DFT results

According to r²SCAN, Ga5AlSb6 in P3m1 has an a of 4.347 Å, a c of 21.24 Å, a ρ of 5.286 g/cm^3, a mean nearest-neighbor separation of 2.656 Å, a shortest Ga nearest-neighbour distance of 2.650 Å and a maximum distance from Ga to its first-shell neighbors of 2.661 Å. According to r²SCAN, K2CuSb in Cmcm (+1% biaxial strain in the (001) plane) has an average electron effective mass of 0.42 m₀. According to GGA-PBEsol, a two-dimensional crystal of Sn2GeS6 has an ionization potential (IP) of 6.60 eV. According to DFT-LDA, ordered MoS0.25Se1.75 in P3m1 (remark: doubtful: it includes the strain energy of another functional's geometry) has a ΔEf of -0.77 eV/atom. At the GGA-PBEsol level, Fe6GaSn in P-6m2 (without spin polarization) shows a DOS within ~0.2 eV of EF of 2.595 states/eV per atom and a ΔE relative to the FM-initialized calculation of 347.1 meV per Fe atom. At the GGA-PBE level, YV3O6 in R3 shows a ρ of 5.082 g/cm^3, a mean nearest-neighbor separation of 2.009 Å, an a of 5.241 Å, a c of 13.92 Å and a mean bond length between the V site and its 6 nearest neighbours of 2.031 Å. At the rev-vdW-DF2 level, FeCoSeTe in Pmm2 (-2.25% equibiaxial strain in (001)) shows an a of 3.631 Å, a length of lattice vector b of 3.639 Å, a c of 5.764 Å, a ρ of 7.006 g/cm^3, a mean nearest-neighbor separation of 2.329 Å and a shortest Te nearest-neighbour distance of 2.460 Å. According to GGA-PBE, TaHfSi2 in R-3m has a ΔEf of -0.32 eV/atom.